With DD-PBE0 on r²SCAN geometries, we obtain for amorphous SiOCN with 11% H and one added Mg atom (charge 0, mean over cells' lowest sites) (remark: not checked against measurements; the glass is a bond-switching model; the glass settled further in some cells) an E_sol vs. isolated Mg atom of -1.58 eV.

Calculations on interstitial N in V2AlC in P63/mmc (most stable site, N next to 3 Al and 2 V, N taken from NH3 with release of H2) with r²SCAN (remark: not checked against measurements) yield an E_sol (no ZPE) of 0.20 eV and an E_sol (with ZPE) of -0.21 eV.

Calculations on a Sn substitutional on Nb in N3Nb4 in No. 139 (the lowest of the inequivalent sites) with r²SCAN (remark: not checked against measurements) yield a Sn impurity formation energy, referenced to bulk Sn and bulk Nb of 4.33 eV.

With RPBE on r²SCAN geometries, we obtain for a Bi substitutional on Al in Al3Ni2 in No. 164 (the lowest of the inequivalent sites, rich limits set by the pure elements or spontaneous vacancies, ignoring other compounds) (remark: not checked against measurements) a defect formation energy of dissolved Bi, Ni-rich chemical potentials, bulk Bi reference of 0.96 eV and a defect formation energy of dissolved Bi, Al-rich chemical potentials, bulk Bi reference of 1.96 eV.

Calculations on interstitial Rh in TaB2 in P6/mmm with optB86b-vdW on r²SCAN geometries (remark: not checked against measurements; it pushes an atom of B off its site) yield an E_sol(Rh) vs. bulk Rh of 5.58 eV.

Calculations on one HF molecule in non-crystalline SiOₓ of composition x = 1.5 (Si44O66 cell) (at one cell's lowest site, centred 2.42 Å from the nearest atom of the undisturbed glass, closest contact H to O 1.48 Å) with PBE0-D3(BJ) on r²SCAN+rVV10 geometries (remark: not checked against measurements; the glass is a bond-switching model) yield a solution energy (relative to the free gas, negative if bound) of -0.48 eV.

Calculations on a Bi substitutional on C in AlCTa2 in No. 194 with optB86b-vdW on r²SCAN geometries (remark: not checked against measurements) yield a Bi impurity formation energy, referenced to bulk Bi and diamond of 10.69 eV.

With RPBE on r²SCAN geometries, we obtain for interstitially incorporated V in amorphous W39Si23N38 (relaxed from the largest voids, mean over sites) (remark: not checked against measurements; a learned potential made the glass; the glass settled further at some sites) a solution energy with bulk vanadium as the reference state of -0.36 eV.

With r²SCAN, we obtain for an interstitial I atom in RuSi (ruthenium monosilicide) in No. 221 (most stable site, I takes a site of Si and pushes that atom out, I next to 8 Ru and 7 Si, host Si displaced off the lattice sites, I taken from I2 gas) (remark: not checked against measurements; the small cell strains the interstitial, raising its energy) an E_sol (no ZPE) of 12.48 eV and an E_sol (with ZPE) of 12.51 eV.

Calculations on O trapped at a vacancy of B in HfB2 in P6/mmm (O next to 1 B, including the vacancy's formation, O taken from H2O with release of H2, removed B referred to the pure element) with r²SCAN+rVV10 on rescaled r²SCAN geometries (remark: not checked against measurements) yield an E_sol (no ZPE) of 4.26 eV and a heat of solution with the ZPE correction calculated in r2SCAN of 4.05 eV.

Calculations on an Ir substitutional on Zr in ZrSi2 (zirconium disilicide) in No. 63 with optB86b-vdW on r²SCAN geometries (remark: not checked against measurements) yield an Ir impurity formation energy, referenced to bulk Ir and bulk Zr of 2.56 eV.

With r²SCAN+rVV10 on r²SCAN geometries, we obtain for interstitially incorporated Mn in amorphous HfSiO4 (charge +2, Fermi level at mid-gap, mean over cells' lowest sites) (remark: not checked against measurements; a learned potential made the glass) a solution energy with bulk manganese as the reference state of -1.14 eV and an E_sol vs. isolated Mn atom of -4.60 eV.

Calculations on an Ag substitutional on C in NbC (niobium(IV) carbide) in No. 225 (rich limits set by the pure elements or spontaneous vacancies, ignoring other compounds) with r²SCAN (remark: not checked against measurements) yield a defect formation energy of dissolved Ag, Nb-rich chemical potentials, bulk Ag reference of 4.79 eV and a defect formation energy of dissolved Ag, C-rich chemical potentials, bulk Ag reference of 4.85 eV.

Calculations on an extra Rh atom in organosilicate glass (SiCOH) with one methyl group to three Si (charge 0, mean over cells' lowest sites) with HSE06 on r²SCAN geometries (remark: not checked against measurements; the glass is a bond-switching model) yield an E_sol vs. isolated Rh atom of -1.64 eV.

With PBEsol on r²SCAN geometries, we obtain for an Al substitutional on Si in TiSi2 (titanium disilicide) in No. 63 (the lowest of the inequivalent sites) (remark: not checked against measurements) an Al impurity formation energy, referenced to bulk Al and bulk Si of 0.11 eV.

Calculations on an extra Au atom in amorphous Si3N4 (charge +3, Fermi level at mid-gap, mean over cells' lowest sites) with DD-PBE0 on r²SCAN geometries (remark: not checked against measurements; a learned potential made the glass; charge or spin leaves the guest in some cells; the guest binds to a flaw of the glass in some cells) yield an E_sol vs. isolated Au atom of 3.31 eV.

Calculations on an extra B atom in amorphous NbN (relaxed from the largest voids, mean over sites) with r²SCAN (remark: not checked against measurements; a learned potential made the glass) yield a solution energy with bulk boron as the reference state of 0.33 eV.

With r²SCAN, we obtain for a Zr substitutional on Si in RhSi (rhodium monosilicide) in No. 62 (remark: not checked against measurements) a Zr impurity formation energy, referenced to bulk Zr and bulk Si of 1.47 eV.

Calculations on an Au substitutional on Pt in PtAl2 (platinum dialuminide) in No. 225 with PBEsol on r²SCAN geometries (remark: not checked against measurements) yield an Au impurity formation energy, referenced to bulk Au and bulk Pt of 1.17 eV.

With optB86b-vdW on r²SCAN geometries, we obtain for a Nb substitutional on Si in NiSi2 (nickel disilicide) in No. 225 (rich limits set by the pure elements or spontaneous vacancies, ignoring other compounds) (remark: not checked against measurements) a defect formation energy of dissolved Nb, Ni-rich chemical potentials, bulk Nb reference of 0.12 eV and a defect formation energy of dissolved Nb, Si-rich chemical potentials, bulk Nb reference of 0.61 eV.

With r²SCAN+rVV10 on r²SCAN geometries, we obtain for interstitially incorporated Sn in amorphous ZrO2 (charge +3, Fermi level at mid-gap, mean over cells' lowest sites) (remark: not checked against measurements; a learned potential made the glass) a solution energy with bulk tin as the reference state of 0.07 eV and an E_sol vs. isolated Sn atom of -3.31 eV.

With r²SCAN+rVV10 on rescaled r²SCAN geometries, we obtain for N bound to the Ti vacancy in TiC (titanium monocarbide) in No. 225 (N next to 5 Ti, host C displaced off the lattice sites, including the vacancy's formation, N taken from N2 gas, removed Ti referred to the pure element) (remark: not checked against measurements) an E_sol (no ZPE) of 4.21 eV and a heat of solution with the ZPE correction calculated in r2SCAN of 4.23 eV.

Calculations on an extra Ag atom in amorphous ZrB2 (relaxed from the largest voids, mean over sites) with RPBE on r²SCAN geometries (remark: not checked against measurements; a learned potential made the glass) yield a solution energy with bulk silver as the reference state of 1.27 eV.

Calculations on interstitially incorporated V in amorphous Si3N4 (charge +1, Fermi level at mid-gap, mean over cells' lowest sites) with DD-PBE0 on r²SCAN geometries (remark: not checked against measurements; a learned potential made the glass; the guest binds to a flaw of the glass in some cells) yield an E_sol vs. isolated V atom of -3.65 eV.

Calculations on Ag on Al's site in Ti2AlN in P63/mmc with optB86b-vdW on r²SCAN geometries (remark: not checked against measurements) yield an Ag impurity formation energy, referenced to bulk Ag and bulk Al of 1.05 eV.

Calculations on one CH4 molecule in vitreous GeSe2 (at one cell's lowest site, centred 3.43 Å from the nearest atom of the undisturbed glass, closest contact H to Se 2.87 Å) with rev-vdW-DF2 on r²SCAN+rVV10 geometries (remark: not checked against measurements; a learned potential made the glass) yield a solution energy (relative to the free gas, negative if bound) of -0.20 eV.

Calculations on one CO2 molecule in vitreous TiSi2O6 (at one cell's lowest site, centred 2.98 Å from the nearest atom of the undisturbed glass, closest contact O to Ti 2.88 Å) with rev-vdW-DF2 on r²SCAN+rVV10 geometries (remark: not checked against measurements; a learned potential made the glass; for the intact gas, which may also react with the glass) yield a solution energy (relative to the free gas, negative if bound) of -0.42 eV.

Calculations on an interstitial Mo atom in sp²-bonded a-BN (charge +3, Fermi level at mid-gap, mean over cells' lowest sites) with HSE06 on r²SCAN geometries (remark: not checked against measurements; the glass is a bond-switching model; the guest binds to a flaw of the glass in some cells; the glass settled further in some cells) yield an E_sol vs. isolated Mo atom of -0.39 eV.

Calculations on a Ti substitutional on Nb in NbSi2 (niobium disilicide) in No. 180 with r²SCAN (remark: not checked against measurements) yield a Ti impurity formation energy, referenced to bulk Ti and bulk Nb of -0.03 eV.

Calculations on one Xe atom in vitreous GeS2 (at one cell's lowest site, centred 3.71 Å from the nearest atom of the undisturbed glass, closest contact Xe to S 3.74 Å) with r²SCAN on r²SCAN+rVV10 geometries (remark: not checked against measurements; a learned potential made the glass) yield a solution energy (relative to the free gas, negative if bound) of -0.12 eV.

Calculations on a Ge substitutional on Ta in N5Ta4 in No. 87 with RPBE on r²SCAN geometries (remark: not checked against measurements) yield a Ge impurity formation energy, referenced to bulk Ge and bulk Ta of 4.44 eV.

Calculations on Ga on Mo's site in Mo2C in Pbcn with r²SCAN (remark: not checked against measurements) yield a Ga impurity formation energy, referenced to bulk Ga and bulk Mo of 1.74 eV.